Formula; Space group; System; Method; Remark; Result; experiment
Cs2MnBr6 (cesium manganese bromide); Fm-3m, cubic; (111) surface plane, film thickness 12.2 Å; hybrid DFT (HSE06); -; largest single-site spin moment (m_max) 3.598 μ_B; -
RuCo5Ni; R3m; (11-20) surface, 6.3 Å film; DFT (PBEsol); -; WF 4.63 eV; -
intermetallic SrLa4Pt4; I4/m, tetragonal; (100) surface plane, film thickness 9.5 Å; hybrid DFT (HSE06); -; WF 2.91 eV; -
Sn2Te5 (tin telluride); C2/m, monoclinic; -; WC; doubtful: it includes the strain energy of another functional's geometry; E_form -0.06 eV/atom; -
TiSn3S8 (titanium tin sulfide); R-3m, rhombohedral; substitutional phosphorus on the sulfur site (PS) (next to 2 Sn and 1 Ti), site fraction 1/16; DFT-LDA; doubtful; "M_tot per cell 0.000 μ_B; largest single-site spin moment (m_max) 0.000 μ_B"; -
HfTi3As2P2; P3m1, trigonal; substitutional carbon on the phosphorus site (CP) (next to 6 Ti), site fraction 1/8; r2SCAN+SOC; -; substitutional energy 1.38 eV; -
Ga7AlSe5S3; P3m1, trigonal; -; rVV10; -; "computed largest gap near E_F 0.702 eV; computed HOMO-LUMO energy gap ΔE_HL 0.702 eV"; -
BaSr2FeO5 (barium strontium iron oxide); -; (010) film, thickness: approx. 12 Å, indexing: ordered cell; DFT (PBEsol); -; total magnetic moment per atom 0.44 μ_B/atom; -
Ga5Al2N5P2; P1, triclinic; neutral missing aluminum atom (VAl) (4-fold site), 28-atom simulation cell; AM05; doubtful; "M_tot per cell 0.006 μ_B; largest single-site spin moment (m_max) 0.002 μ_B"; -
intermetallic NiCu2Zn3; P4/mmm, tetragonal; (110) surface plane, film thickness 5.6 Å; DFT (PBEsol); -; WF 4.48 eV; -
Sc2In3GaN6 (scandium indium gallium nitride); P3m1, trigonal; substitutional mercury on the indium site (HgIn) (site 1 of 3), site fraction 1/9; DFT (r2SCAN); -; "M_tot per cell 1 μ_B; largest single-site spin moment (m_max) 0.121 μ_B"; -
scheelite-type LiBiF4; -; (101) surface plane, film thickness 9.6 Å; HSE03; -; computed minimum direct band gap 6.130 eV; -
CuSn3O4 (copper tin oxide); I4mm, tetragonal; -; HSE06+D3(BJ); doubtful: it includes the strain energy of another functional's geometry; E_form -1.09 eV/atom; -
rock-salt hafnium nitride; Fm-3m, cubic; -; PBEsol+SOC; -; electronic density of states near the Fermi level (within about 0.4 eV) 0.307 states/eV per atom; -
KLi2SbSe4; I-42m; Br substituting for Se, 1 in 16; rSCAN; doubtful: it includes the strain energy of another functional's geometry; substitutional energy -0.35 eV; -
Ca2Pd6As3; P31m; -; DFT (r2SCAN); -; "a 7.350 Å; c-axis lattice parameter 4.354 Å"; -
MgTl2SnTe4; I-42m; neutral Sn vacancy, 32-atom cell; hybrid DFT (HSE06); -; "computed largest gap near E_F 0.769 eV; computed HOMO-LUMO energy gap ΔE_HL 0.769 eV"; -
La8Si5As; I-4, tetragonal; neutral boron interstitial (B_i), 28-atom cell, chemical potentials of the pure elements; optB88-vdW; doubtful: it includes the strain energy of another functional's geometry; defect formation energy 0.64 eV; -
AgInTeSe; P21; -; MACE-MPA-0 (machine-learned potential); -; "S-wave velocity of the polycrystalline material 1.389 km/s; Debye temperature from elastic wave velocities 146.5 K"; -
intermetallic Pd3Ni7; C2/m, monoclinic; (100) surface plane, film thickness 12.7 Å; HSE03; -; WF 4.16 eV; -
Ta2W2S7Te; P1, triclinic; neutral missing tantalum atom (VTa) (6-fold site), 24-atom cell, chemical potentials of the pure elements; r2SCAN+D3(BJ)-ATM; doubtful: it includes the strain energy of another functional's geometry; defect formation energy 6.44 eV; -
ZnCr2Te4 (zinc chromium telluride); Fd-3m, cubic; neutral zinc-on-chromium antisite (ZnCr), 28-atom simulation cell; hybrid DFT (HSE06); -; "electronic density of states near the Fermi level (within about 0.4 eV) 0.187 states/eV per atom; spin polarization P close to the Fermi level 32.28 %; M_tot per cell 20.22 μ_B; largest single-site spin moment (m_max) 3.394 μ_B"; -
intermetallic Y2Ir3Zn; R-3m, rhombohedral; neutral missing yttrium atom (VY), 24-atom cell, chemical potentials of the pure elements; hybrid DFT (HSE06); doubtful: it includes the strain energy of another functional's geometry; defect formation energy 3.02 eV; -
GaGe2Bi; I-42d; (110) surface, 6.4 Å film; PET-OMat-S (machine-learned potential); -; surface energy per unit area 0.47 J/m^2; -
Mo3Rh5; Amm2; neutral Rh vacancy (site 1 of 3), 32-atom cell, Mo-rich; OFR2; doubtful: it includes the strain energy of another functional's geometry; defect formation energy 2.38 eV; -
La2Pt2Ge3 (lanthanum platinum germanide); P21/m, monoclinic; substitutional yttrium on the lanthanum site (YLa) (9-fold site), site fraction 1/8; r2SCAN+SOC; -; electronic density of states near the Fermi level (within about 0.4 eV) 0.389 states/eV per atom; -
intermetallic RuPtCuAl; Pmmm, orthorhombic; -; DFT (r2SCAN); -; "crystallographic density D_x 12.05 g cm⁻³; mean nearest-neighbor separation 2.585 Å; average bond length from Pt to its 12 closest atoms 2.699 Å; average bond length from Ru to its 12 closest atoms 2.699 Å"; -
Li4CaSc3; Cmmm; -; PET-OMAD-S (machine-learned potential); -; "G_VRH 14.00 GPa; VRH Young's modulus 36.24 GPa; largest normal-mode wavenumber at the simulation cell's Brillouin-zone center 347.3 cm⁻¹; Hill-averaged Poisson ratio 0.295; polycrystalline longitudinal sound velocity 5.051 km/s; S-wave velocity of the polycrystalline material 2.725 km/s"; -
intermetallic TiTaNbCo9; P4mm, tetragonal; neutral missing tantalum atom (VTa), 48-atom cell, chemical potentials of the pure elements; DFT (r2SCAN); doubtful: it includes the strain energy of another functional's geometry; defect formation energy 0.86 eV; -
In2Te3; C2/m; sheet, 1 layer; r2SCAN+D3(BJ); -; ionization energy 5.07 eV; -
CsBeCl3; C2/m; -; PET-OMat-S (machine-learned potential); -; average volume per atom 30.9 Å³ per atom; -
wurtzite zinc selenide; P63mc, hexagonal; substitutional molybdenum on the zinc site (MoZn), site fraction 1/18; hybrid DFT (HSE06); doubtful: a missing or small moment may come from starting with too little spin, or none; "computed largest gap near E_F 1.433 eV; computed HOMO-LUMO energy gap ΔE_HL 0.990 eV; M_tot per cell 0.000 μ_B; largest single-site spin moment (m_max) 0.001 μ_B"; undoped ZnSe (wurtzite, P63mc): band gap = 2.8 eV